Task: estimate the r2SCAN result for BaLa3Au4 [Pm, monoclinic].
Answer: shear modulus G 16.3 GPa, Young's modulus E 44.7 GPa, Poisson's ratio 0.38, density 9.68 g/cc, bulk modulus 59.6 GPa and universal anisotropic index 0.28

Q: What does r²SCAN+U give for Sr3Ni2O6 [R-3c, rhombohedral]?
A: The shear modulus G is 72.4 GPa, the Young's modulus E is 183 GPa, the Poisson's ratio is 0.26, the density is 5.65 g/cc, the bulk modulus is 128 GPa and the universal anisotropic index is 0.19.

Task: estimate the r2SCAN result for Mg2InVO6 [R3, rhombohedral].
Answer: shear modulus G 70.7 GPa, Young's modulus E 184 GPa, Poisson's ratio 0.30, density 4.85 g/cc, bulk modulus 154 GPa and universal anisotropic index 0.54

Task: estimate the r2SCAN result for Mg2ZrO4 [C2/m, monoclinic].
Answer: shear modulus G 63.1 GPa, Young's modulus E 165 GPa, Poisson's ratio 0.30, density 3.75 g/cc, bulk modulus 138 GPa and universal anisotropic index 1.2

Task: estimate the r2SCAN result for ScAl(BO3)2 [R-3, rhombohedral].
Answer: shear modulus G 112 GPa, Young's modulus E 284 GPa, Poisson's ratio 0.26, density 3.53 g/cc, bulk modulus 194 GPa and universal anisotropic index 0.75

Q: What does r2SCAN give for VCrP4 [Cm, monoclinic]?
A: The shear modulus G is 134 GPa, the Young's modulus E is 314 GPa, the Poisson's ratio is 0.17, the density is 4.78 g/cc, the bulk modulus is 160 GPa and the universal anisotropic index is 0.15.

Q: What does r2SCAN give for TaReSi [P-62m, hexagonal]?
A: The shear modulus G is 127 GPa, the Young's modulus E is 330 GPa, the Poisson's ratio is 0.30, the density is 14.8 g/cc, the bulk modulus is 274 GPa and the universal anisotropic index is 0.60.

Q: What does r2SCAN give for MgTe2O5 [Pbcn]?
A: The shear modulus G is 39.8 GPa, the Young's modulus E is 99.3 GPa, the Poisson's ratio is 0.25, the density is 5.11 g/cc, the bulk modulus is 65.3 GPa and the universal anisotropic index is 0.44.

Task: estimate the r2SCAN result for Ti2Co5GaB2 [P4/mbm, tetragonal].
Answer: shear modulus G 128 GPa, Young's modulus E 323 GPa, Poisson's ratio 0.26, density 7.66 g/cc, bulk modulus 228 GPa and universal anisotropic index 0.33

Task: estimate the r2SCAN result for Ca4TbO(BO3)3 [Cm].
Answer: shear modulus G 44.6 GPa, Young's modulus E 118 GPa, Poisson's ratio 0.32, density 3.80 g/cc, bulk modulus 109 GPa and universal anisotropic index 0.35

Q: What does r²SCAN+rVV10 give for Hg2ZnTe3 [Cc, monoclinic]?
A: The shear modulus G is 16.6 GPa, the Young's modulus E is 44.5 GPa, the Poisson's ratio is 0.34, the density is 7.28 g/cc, the bulk modulus is 46.1 GPa and the universal anisotropic index is 1.0.

Task: estimate the r2SCAN result for Sr2InF7 [P2_1/c, monoclinic].
Answer: shear modulus G 36.2 GPa, Young's modulus E 93.5 GPa, Poisson's ratio 0.29, density 5.04 g/cc, bulk modulus 72.6 GPa and universal anisotropic index 0.28

Task: estimate the r2SCAN result for Sc3InSe [P2_1/m, monoclinic].
Answer: shear modulus G 35.9 GPa, Young's modulus E 92.5 GPa, Poisson's ratio 0.29, density 4.92 g/cc, bulk modulus 72.4 GPa and universal anisotropic index 0.90

Q: What does r2SCAN give for LaRhAsN [P4/nmm, tetragonal]?
A: The shear modulus G is 69.9 GPa, the Young's modulus E is 181 GPa, the Poisson's ratio is 0.29, the density is 8.04 g/cc, the bulk modulus is 142 GPa and the universal anisotropic index is 0.26.

Q: What does r2SCAN give for Zr2GaAl5 [Pbam, orthorhombic]?
A: The shear modulus G is 68.7 GPa, the Young's modulus E is 171 GPa, the Poisson's ratio is 0.24, the density is 4.73 g/cc, the bulk modulus is 111 GPa and the universal anisotropic index is 0.06.

Q: What does r2SCAN give for Ti6AuGa5 [Immm, orthorhombic]?
A: The shear modulus G is 72.5 GPa, the Young's modulus E is 182 GPa, the Poisson's ratio is 0.26, the density is 7.33 g/cc, the bulk modulus is 126 GPa and the universal anisotropic index is 0.66.